Calculated properties

Task: estimate the DFT (LDA) result for C$_{8}$H$_{9}$N$_{3}$O$_{2}$Se$_{2}$ (P-1) (remark: doubtful: it includes the strain energy of another functional's geometry).
Answer: formation enthalpy -0.09 eV/atom

Task: estimate the PET-MAD-S 1.6 (machine-learned potential) result for ordered Hf$_{0.5}$Ti$_{0.5}$As$_{0.5}$P$_{0.5}$ (P6$_{3}$mc).
Answer: formation enthalpy -1.30 eV/atom